Computed values

We ran r2SCAN+rVV10 on Zn2SnSb2 [I4cm, tetragonal] and found that its avg. Im ε_inter for λ from 800 to 2500 nm is 33.

When SrCuAuGe2 [I-4m2, tetragonal] is calculated with r2SCAN meta-GGA, the avg. Im ε_inter for λ from 800 to 2500 nm is 13.

We ran r2SCAN meta-GGA on Ba4Ga5 [P6_3/mmc, hexagonal] and found that its avg. Im ε_inter for λ from 800 to 2500 nm is 28.

We ran r2SCAN+rVV10 on Y4SnTe3 [Cmmm, orthorhombic] and found that its avg. Im ε_inter for λ from 800 to 2500 nm is 4.3.

When Ca4AlSn3 [I4/mcm, tetragonal] is calculated with r2SCAN meta-GGA, the avg. Im ε_inter for λ from 800 to 2500 nm is 15.

When La2Ir5Ge4 [Fmmm, orthorhombic] is calculated with r2SCAN meta-GGA, the avg. Im ε_inter for λ from 800 to 2500 nm is 26.

When LaRhAs [P63/mmc] is calculated with r2SCAN meta-GGA, the avg. Im ε_inter for λ from 800 to 2500 nm is 21.

We ran r2SCAN meta-GGA on Ta3Au [P4/mmm, tetragonal] and found that its avg. Im ε_inter for λ from 800 to 2500 nm is 44.

We ran r2SCAN meta-GGA on HfCuSn [P6_3mc, hexagonal] and found that its avg. Im ε_inter for λ from 800 to 2500 nm is 24.

When Ag3AuZn [C2/m, monoclinic] is calculated with r2SCAN meta-GGA, the avg. Im ε_inter for λ from 800 to 2500 nm is 36.

When TiCuSn [P6_3/mmc, hexagonal] is calculated with r2SCAN meta-GGA, the avg. Im ε_inter for λ from 800 to 2500 nm is 32.

When ThPt3Si [I4mm, tetragonal] is calculated with r2SCAN meta-GGA, the avg. Im ε_inter for λ from 800 to 2500 nm is 37.